Relaxed structures from a DFT study of Hhfac adsorbed on Al/Cu-terminated θ-CuAl2(101)

They can include metastable forms and reference structures, such as a clean host or a free molecule. Learned potentials proposed many of the starting structures, and made any amorphous part.

A slab (Al64C5Cu32F6H2O2), relaxed in rev-vdW-DF2 with the first 40 atoms held:
111
Lattice="14.366 0 0 -5.9777 13.0633 0 0 0 25" pbc="T T F"
Al 4.841 0.175 6
Al 9.481 1.808 6
Al -0.245 3.441 6
Al 4.395 5.074 6
Al 9.035 6.707 6
Al -0.691 8.339 6
Al 3.949 9.972 6
Al 8.589 11.605 6
Cu 0.677 1.055 6.348
Cu 5.317 2.688 6.348
Cu 9.958 4.321 6.348
Cu 0.232 5.954 6.348
Cu 4.872 7.587 6.348
Cu 9.512 9.22 6.348
Cu -0.214 10.852 6.348
Cu 4.426 12.485 6.348
Al 12.49 0.901 6.696
Al 2.764 2.534 6.696
Al 7.404 4.167 6.696
Al -2.322 5.8 6.696
Al 2.318 7.433 6.696
Al 6.958 9.066 6.696
Al -2.768 10.699 6.696
Al 1.872 12.332 6.696
Al 7.045 1.556 7.896
Al 11.685 3.189 7.896
Al 1.959 4.822 7.896
Al 6.599 6.455 7.896
Al -3.127 8.088 7.896
Al 1.513 9.721 7.896
Al 6.153 11.353 7.896
Al -3.573 12.986 7.896
Cu 4.492 1.402 8.244
Cu 9.132 3.035 8.244
Cu -0.594 4.668 8.244
Cu 4.046 6.301 8.244
Cu 8.686 7.934 8.244
Cu -1.04 9.567 8.244
Cu 3.6 11.2 8.244
Cu 8.24 12.833 8.244
Al 10.034 0.645 8.585
Al 0.294 2.268 8.601
Al 4.962 3.926 8.58
Al 9.562 5.54 8.582
Al -0.148 7.174 8.595
Al 4.506 8.811 8.578
Al 9.174 10.432 8.621
Al -0.591 12.092 8.576
Al 2.739 2.554 9.679
Al -2.351 5.714 9.714
Al 2.306 7.394 9.749
Al 1.851 12.296 9.745
Al 12.465 0.841 9.762
Al 7.381 4.11 9.775
Al 6.932 9.007 9.765
Al -2.764 10.703 9.811
Cu 8.276 1.732 10.149
Cu -1.449 3.351 10.148
Cu 3.193 5.016 10.139
Cu 2.746 9.899 10.14
Cu 7.383 11.528 10.148
Cu 3.634 0.148 10.193
Cu 7.809 6.616 10.151
Cu -1.899 8.266 10.178
Al 5.723 1.574 10.512
Al 10.369 3.134 10.505
Al 0.631 4.813 10.494
Al 5.265 6.43 10.514
Al 9.895 8.005 10.513
Al 0.196 9.686 10.517
Al 4.828 11.323 10.504
Al -4.89 12.991 10.524
Al -0.581 12.038 11.546
Al 9.093 10.367 11.568
Al 9.962 0.575 11.661
Al 0.272 2.246 11.669
Al 4.838 3.857 11.702
Al 9.483 5.431 11.653
Al -0.205 7.116 11.652
Al 4.431 8.754 11.658
Cu -2.762 6.783 11.935
Cu 7.445 0.368 12.038
Cu 12.09 1.956 12.034
Cu 2.32 3.683 12.016
Cu 6.957 5.244 12.046
Cu 1.909 8.527 12.019
Cu 6.546 10.138 12.027
Cu -3.186 11.81 12.068
Al 2.965 1.4 12.26
Al -2.743 9.379 12.281
Al 1.935 11.049 12.335
Al 7.405 2.865 12.366
Al 12.038 4.439 12.355
Al 2.323 6.15 12.353
Al 6.938 7.746 12.364
Al 6.49 12.629 12.353
O -2.132 9.357 13.94
O 3.366 0.708 13.984
C -2.942 12.294 14.039
F -5.254 12.926 14.289
C -1.567 10.286 14.709
C -1.842 11.608 14.765
H 3.337 1.163 14.856
F 0.382 8.942 14.946
C -4.224 12.234 14.856
F -4.632 10.967 15.047
H -1.259 12.206 15.471
C -0.527 9.68 15.638
F -4.055 12.804 16.101
F 0.161 10.611 16.339
F -1.111 8.844 16.532

A slab (Al64C5Cu32F6H2O2), relaxed in rev-vdW-DF2 with the first 40 atoms held:
111
Lattice="14.366 0 0 -5.9777 13.0633 0 0 0 25" pbc="T T F"
Al 4.841 0.175 6
Al 9.481 1.808 6
Al -0.245 3.441 6
Al 4.395 5.074 6
Al 9.035 6.707 6
Al -0.691 8.339 6
Al 3.949 9.972 6
Al 8.589 11.605 6
Cu 0.677 1.055 6.348
Cu 5.317 2.688 6.348
Cu 9.958 4.321 6.348
Cu 0.232 5.954 6.348
Cu 4.872 7.587 6.348
Cu 9.512 9.22 6.348
Cu -0.214 10.852 6.348
Cu 4.426 12.485 6.348
Al 12.49 0.901 6.696
Al 2.764 2.534 6.696
Al 7.404 4.167 6.696
Al -2.322 5.8 6.696
Al 2.318 7.433 6.696
Al 6.958 9.066 6.696
Al -2.768 10.699 6.696
Al 1.872 12.332 6.696
Al 7.045 1.556 7.896
Al 11.685 3.189 7.896
Al 1.959 4.822 7.896
Al 6.599 6.455 7.896
Al -3.127 8.088 7.896
Al 1.513 9.721 7.896
Al 6.153 11.353 7.896
Al -3.573 12.986 7.896
Cu 4.492 1.402 8.244
Cu 9.132 3.035 8.244
Cu -0.594 4.668 8.244
Cu 4.046 6.301 8.244
Cu 8.686 7.934 8.244
Cu -1.04 9.567 8.244
Cu 3.6 11.2 8.244
Cu 8.24 12.833 8.244
Al 10.015 0.663 8.596
Al 0.296 2.287 8.598
Al 4.944 3.896 8.613
Al 9.579 5.537 8.594
Al -0.116 7.191 8.577
Al 4.499 8.811 8.592
Al 9.127 10.444 8.591
Al -0.592 12.079 8.58
Al 12.461 0.841 9.734
Al 7.359 4.118 9.748
Al -2.352 5.795 9.687
Al 1.858 12.272 9.711
Al 2.734 2.483 9.757
Al 2.307 7.375 9.765
Al 6.94 9.019 9.756
Al -2.791 10.652 9.756
Cu 3.622 0.093 10.132
Cu 7.837 6.638 10.125
Cu -1.891 8.265 10.134
Cu 7.351 11.531 10.146
Cu -1.442 3.402 10.217
Cu 3.204 4.988 10.151
Cu 2.74 9.888 10.15
Cu 8.31 1.751 10.272
Al 5.717 1.561 10.533
Al 10.416 3.15 10.479
Al 0.657 4.812 10.52
Al 5.292 6.416 10.505
Al 9.908 8.118 10.491
Al 0.196 9.65 10.507
Al -4.909 12.954 10.516
Al 4.772 11.371 10.572
Al 0.335 2.232 11.61
Al -0.709 11.952 11.629
Al 4.977 3.853 11.709
Al 9.555 5.571 11.652
Al -0.237 7.092 11.716
Al 4.426 8.731 11.652
Al 9.047 10.399 11.68
Cu 7.353 0.232 11.908
Al 9.948 0.603 11.876
Cu 12.18 1.877 11.985
Cu 2.414 3.618 12.044
Cu 7.006 5.285 12.016
Cu -2.763 6.949 12.001
Cu 1.891 8.478 12.037
Cu 6.524 10.116 12.023
Cu -3.213 11.789 12.029
Al 2.846 1.229 12.347
Al 8.24 3.23 12.348
Al -2.107 4.658 12.285
Al 6.991 7.754 12.347
Al 6.545 12.584 12.35
Al 2.362 6.113 12.356
Al -2.743 9.421 12.359
Al 1.857 10.961 12.355
O 11.859 3.536 13.652
O 9.696 1.22 13.801
C 8.969 2.458 14.181
H 10.423 1.036 14.438
F 6.946 1.18 14.412
C 11.093 3.791 14.732
C 9.834 3.369 14.977
C 7.813 2.004 15.069
F -1.943 5.693 15.25
F 7.1 3.071 15.499
C 11.845 4.585 15.79
H 9.405 3.725 15.915
F 8.226 1.316 16.168
F -1.514 3.838 16.315
F 11.063 4.993 16.811

A slab (Al64C5Cu32F6H2O2), relaxed in rev-vdW-DF2 with the first 40 atoms held:
111
Lattice="14.366 0 0 -5.9777 13.0633 0 0 0 25" pbc="T T F"
Al 4.841 0.175 6
Al 9.481 1.808 6
Al -0.245 3.441 6
Al 4.395 5.074 6
Al 9.035 6.707 6
Al -0.691 8.339 6
Al 3.949 9.972 6
Al 8.589 11.605 6
Cu 0.677 1.055 6.348
Cu 5.317 2.688 6.348
Cu 9.958 4.321 6.348
Cu 0.232 5.954 6.348
Cu 4.872 7.587 6.348
Cu 9.512 9.22 6.348
Cu -0.214 10.852 6.348
Cu 4.426 12.485 6.348
Al 12.49 0.901 6.696
Al 2.764 2.534 6.696
Al 7.404 4.167 6.696
Al -2.322 5.8 6.696
Al 2.318 7.433 6.696
Al 6.958 9.066 6.696
Al -2.768 10.699 6.696
Al 1.872 12.332 6.696
Al 7.045 1.556 7.896
Al 11.685 3.189 7.896
Al 1.959 4.822 7.896
Al 6.599 6.455 7.896
Al -3.127 8.088 7.896
Al 1.513 9.721 7.896
Al 6.153 11.353 7.896
Al -3.573 12.986 7.896
Cu 4.492 1.402 8.244
Cu 9.132 3.035 8.244
Cu -0.594 4.668 8.244
Cu 4.046 6.301 8.244
Cu 8.686 7.934 8.244
Cu -1.04 9.567 8.244
Cu 3.6 11.2 8.244
Cu 8.24 12.833 8.244
Al 10.06 0.647 8.601
Al 0.251 2.296 8.62
Al 4.959 3.908 8.576
Al 9.616 5.541 8.609
Al -0.136 7.178 8.582
Al 4.506 8.815 8.585
Al 9.144 10.434 8.593
Al -0.591 12.08 8.579
Al 2.726 2.498 9.717
Al 7.388 4.11 9.746
Al -2.786 10.668 9.749
Al 1.843 12.273 9.745
Al 12.484 0.863 9.836
Al -2.329 5.734 9.801
Al 2.288 7.384 9.752
Al 6.944 8.996 9.755
Cu 3.606 0.105 10.126
Cu 8.276 1.72 10.143
Cu 3.209 5.006 10.127
Cu 7.847 6.616 10.136
Cu -1.888 8.283 10.115
Cu 2.737 9.883 10.141
Cu 7.391 11.512 10.126
Cu -1.431 3.379 10.413
Al 5.709 1.524 10.496
Al 0.652 4.763 10.527
Al 5.302 6.411 10.501
Al 9.92 8.098 10.493
Al 0.183 9.713 10.51
Al 4.851 11.243 10.471
Al 1.001 0.019 10.616
Al 10.383 3.154 10.569
Al 9.922 0.471 11.594
Al 4.918 3.851 11.638
Al 9.586 5.51 11.656
Al -0.215 7.151 11.663
Al 4.423 8.703 11.669
Al 9.075 10.413 11.656
Al -0.681 12.021 11.669
Cu 7.399 0.338 12.014
Al 0.283 2.259 12.03
Cu 2.426 3.654 12.002
Cu 7.03 5.226 12.023
Cu -2.739 6.995 11.995
Cu 1.893 8.532 12.031
Cu 6.553 10.059 12.022
Cu -3.203 11.818 12.017
Cu 11.982 1.804 12.129
Al 2.93 1.278 12.289
Al 7.41 2.837 12.324
Al 2.371 6.154 12.319
Al -2.722 9.453 12.347
Al 6.481 12.485 12.338
Al 6.996 7.706 12.352
Al 1.889 11.033 12.354
Al -1.929 4.832 12.613
H 0.421 4.67 13.456
O -0.449 4.344 13.835
O 11.301 4.19 13.885
C -0.314 2.868 13.97
C 12.716 2.285 14.287
C 11.527 2.972 14.35
F 9.168 2.726 14.661
H 12.753 1.312 14.778
F 1.779 3.305 15.045
F 0.905 1.298 15.24
C 10.383 2.398 15.175
C 0.612 2.624 15.157
F 10.437 1.05 15.276
F 0.067 2.987 16.348
F 10.424 2.905 16.43
